DFT results

## cubic NbTaCaBaO<sub>6</sub> (F-43m), +3% strain along [001], no Poisson relaxation
optB88-vdW results
electronic density of states near the Fermi level (within about 0.2 eV): 0.295 states/eV per atom
ΔE vs. the undeformed cell: 11.75 meV/atom
uniaxial stress (tension positive): 9.042 GPa

## triclinic RuZr<sub>6</sub>C (P-1), cell parameters taken from Zr<sub>6</sub>RuO
HSE06 results
electronic density of states near the Fermi level (within about 0.2 eV): 0.462 states/eV per atom

## orthorhombic Ga<sub>2</sub>Nb<sub>5</sub>TiC<sub>2</sub> (Amm2), cell parameters taken from Zr<sub>5</sub>TiGa<sub>2</sub>C<sub>2</sub>
PBEsol results
electronic density of states near the Fermi level (within about 0.2 eV): 0.549 states/eV per atom
modulus of rigidity (Hill average): 61.87 GPa
E<sub>VRH</sub>: 144.7 GPa
Voigt-Reuss-Hill Poisson ratio ν<sub>VRH</sub>: 0.169
longitudinal wave speed c<sub>L</sub> in a polycrystal: 4.820 km s⁻¹
aggregate shear-wave velocity V<sub>S</sub>: 3.041 km s⁻¹

## BaAuP (P-6m2)
LDA (VWN) results
electronic density of states near the Fermi level (within about 0.2 eV): 0.135 states/eV per atom

## rhombohedral AgCo<sub>2</sub>RhSc<sub>4</sub> (R-3m)
r2SCAN results
remark: doubtful: a missing or small moment may come from starting with too little spin, or none
electronic density of states near the Fermi level (within about 0.2 eV): 0.596 states/eV per atom

## rhombohedral Sn<sub>6</sub>PdCo (R-3), cell parameters taken from CoCuSn<sub>6</sub>
PBEsol results
electronic density of states near the Fermi level (within about 0.2 eV): 0.618 states/eV per atom
stiffness matrix element C11: 96.46 GPa
stiffness matrix element C12: 91.80 GPa
stiffness matrix element C13: 72.22 GPa
stiffness matrix element C33: 82.88 GPa
stiffness matrix element C44: 8.72 GPa

## Ta3Ni4 (I4/mmm)
r2SCAN+rVV10 results
electronic density of states near the Fermi level (within about 0.2 eV): 0.452 states/eV per atom

## ZnNbF6 (Fm-3m), -1.5% biaxial strain in the (001) plane
TM results
remark: doubtful: the average over energy may be far from the value at the Fermi level itself, and can even change the other way
electronic density of states near the Fermi level (within about 0.2 eV): 1.817 states/eV per atom